First-principles data

Q: What does harmonic transition-state theory on optB88-vdW//rev-vdW-DF2 give for the reaction CH3OH* → CH3O* + H* on Rh(211) precovered with 1.7 hfac per nm² (1.78 nm² cell, hfac: hexafluoroacetylacetonate) (remark: the same calculation in rev-vdW-DF2 missed its lab check on clean surfaces' barriers; the layer has a lower arrangement that the search missed; the search may have missed a lower arrangement of the layer)?
A: The log10 of the forward rate constant in s⁻¹ (200 °C) is 3.6, the log10 of the forward rate constant in s⁻¹ (300 °C) is 5.3, the log10 of the forward rate constant in s⁻¹ (400 °C) is 6.5 and the log10 of the backward rate constant in s⁻¹ (300 °C, per site at unit coverages) is 3.1.

Q: What does PBEsol + non-self-consistent spin-orbit coupling on rescaled r2SCAN geometries give for a free-standing (111) slab, 0.69 nm thick, of gold dialuminide (space group Fm-3m) (6 atomic layers, both faces Al-terminated and cut 0.87 Å above the next Au layer, 300 K, current along [1-21]) (remark: not checked against measurements)?
A: The ballistic conductance per width (Fermi level shifted by -0.2 eV) is 5.47 G₀/nm, the ballistic conductance per width (Fermi level shifted by -0.1 eV) is 5.25 G₀/nm, the ballistic conductance per width (Fermi level shifted by +0.1 eV) is 7.57 G₀/nm and the ballistic conductance per width (Fermi level shifted by +0.2 eV) is 6.49 G₀/nm.

Task: estimate the rev-vdW-DF2 result for AlFI3 adsorbed on Al-terminated D023-ZrAl3(110) (remark: some starts fell apart, so it may be short-lived).
Answer: shortest bond from adsorbate F to surface Al 1.91 Å, shortest bond from adsorbate I to surface Al 2.91 Å, Al-F bond length within the adsorbate 1.77 Å and longest Al-I bond length within the adsorbate 2.59 Å

Q: What does DD-PBE0 give for H interstitial in 3:1:2 (In:Al:Zn) amorphous In-Al-Zn oxide (mean over samples) (remark: a learned potential made the glass; the activation energy is too high, to judge by measurements on In-Ga-Zn oxides)?
A: The long-range migration barrier from the deepest site (charge +1) is 1.37 eV.

Task: estimate the hybrid DFT (HSE06) result for the Mg_Si–Ge_Si pair in β-trisilicon tetranitride (space group P63/m) (charge -1, spin 1/2, about Cs symmetry, nucleus: Ge with 4 N at 1.81 to 1.82 Å, part of the defect, 1.82 Å from the atom with the most spin) (remark: the isotropic part lacks core polarization).
Answer: principal ⁷³Ge hyperfine value (smallest in size) 14.6 MHz, principal ⁷³Ge hyperfine value (middle in size) 15.1 MHz and principal ⁷³Ge hyperfine value (largest in size) 16.4 MHz

Task: estimate the harmonic transition-state theory on optB88-vdW//rev-vdW-DF2 result for the reaction CH* → C* + H* on Al/Cu-terminated η2-CuAl(001) (axes b < c < a) (remark: the same calculation in rev-vdW-DF2 missed its lab check on barriers).
Answer: log10 of the forward rate constant in s⁻¹ (200 °C) -5.4, log10 of the forward rate constant in s⁻¹ (300 °C) -2.1, log10 of the forward rate constant in s⁻¹ (400 °C) 0.2 and log10 of the backward rate constant in s⁻¹ (300 °C, per site at unit coverages) 3.2

Q: What does DD-PBE0 on HSE06 geometries give for the Sc_Zr–C_O pair in baddeleyite (zirconium oxide) (charge 0, spin 1/2, on the O site with 3 Zr at a mean 2.09 Å, about C1 symmetry, nucleus: Sc with 6 O at 2.07 to 2.26 Å and 1 C at 2.30 Å, part of the defect, 2.3 Å from the atom with the most spin) (remark: not checked against measurements; this charge is never the stable one)?
A: The quadrupole coupling eQVzz/h of ⁴⁵Sc is 16.4 MHz.

Task: estimate the r2SCAN-D4//ωB97X-D3(BJ) result for gaseous W(O)Et4 (name: tetraethyloxotungsten) (remark: not checked against measurements).
Answer: vertical ionization energy 8.07 eV, adiabatic ionization energy (the cation is rearranged) 7.01 eV, vertical electron affinity 0.47 eV, adiabatic electron affinity 1.56 eV and anion vertical detachment energy 1.89 eV

Task: estimate the transition-state theory on PBEsol result for an isolated Ti adatom on Pd(100) (remark: the same calculation in r2SCAN+rVV10 missed its lab check on barriers; the adatom is metastable, as it's lower once it enters or rearranges the surface).
Answer: rate per path of hopping in the easiest direction (25 °C) 1.7e-10 s⁻¹, rate per path of hopping in the easiest direction (100 °C) 5.3e-06 s⁻¹, rate per path of hopping in the easiest direction (250 °C) 0.70 s⁻¹ and rate per path of hopping in the easiest direction (400 °C) 490 s⁻¹

Task: estimate the r2SCAN+rVV10 result for the band of the twist of SiH2 bonded to two Ge (one mode per cell) at the reacting site before the step SiH2* → Si* + H2(g) (bridging the two atoms of one dimer (Ge and Ge)) on Si(001)-2×1 with the top layer replaced by Ge, H-covered elsewhere (2.4 nm² cell).
Answer: harmonic wavenumber 574 cm-1 and harmonic wavenumber with D in place of H 410 cm-1

Q: What does ωB97X-D3(BJ) give for the gas-phase abstraction MoOCl3 + SiCl3 → MoOCl2 + SiCl4?
A: The Mo-Cl distance (reacting bond in the first reactant) is 2.24 Å, the Mo-Cl Mayer bond order (reacting bond in the first reactant) is 1.09 and the Hirshfeld charge on the Mo in the first reactant is 0.76 e.

Task: estimate the DD-r2SCAN result for the H_i defect in cubic zinc monoselenide (net spin 1 μB at charge 0 and 0 μB at charge -1) (remark: one charge is never the lowest (negative U); such values missed their lab check).
Answer: relaxation energy (charge 0, from the geometry of charge -1) 0.89 eV and relaxation energy (charge -1, from the geometry of charge 0) 1.09 eV